PtCoAl [No. 12] by PBEsol -> density of states within about 0.2 eV of the Fermi energy 0.899 states/eV per atom, spin polarisation in the vicinity of the Fermi level -61.35 %, G_Hill 84.99 GPa, modulus of elasticity (Hill average) 224.2 GPa, largest local spin magnetic moment μ_spin 1.379 μB, Poisson's ratio (Hill) 0.319
MnPt₂Co₃ [No. 12] by PBEsol (remark: doubtful) -> density of states within about 0.2 eV of the Fermi energy 1.548 states/eV per atom, spin polarisation in the vicinity of the Fermi level -22.89 %
B20 chromium monogermanide, tetrahedral spin order by PBEsol -> density of states within about 0.2 eV of the Fermi energy 1.204 states/eV per atom, largest local spin magnetic moment μ_spin 0.000 μB, ΔE relative to the FM-initialised state 10.50 meV per Cr atom
MgTaCoAu [No. 99], using the MgTaPtAu cell parameters by PBEsol -> density of states within about 0.2 eV of the Fermi energy 0.765 states/eV per atom, average Fermi velocity 3.178 10⁵ m/s